Simulation summary

r2SCAN+rVV10 run on Al(111)-supported Pd5 cluster, lowest flat-lying form finished: minimum intra-cluster Pd-Pd bond length = 2.84 angstrom, d_min(Al_surf) = 2.39 angstrom, Σm_Hirshfeld over the cluster atoms (spin only) = 0.0 Bohr magnetons, adhesion energy from a single-point free-cluster reference at the supported geometry (positive if bound) = 16.69 eV